DFT (LDA) run on ordered W₀.₅Mo₀.₅S₁.₇₅Te₀.₂₅ (space group P3m1), N_S center (site 1 of 7), 1 out of 21 finished: computed gap between filled and empty levels = 0.000 eV